{"compound": "Ca2GaIO6", "space_group": "R3", "method": "r2SCAN", "hole mass (harmonic mean over directions) [m_e]": 3.314}
{"compound": "In3GaAlN5", "space_group": "R3m", "method": "vdW-DF", "hole mass (harmonic mean over directions) [m_e]": 0.223}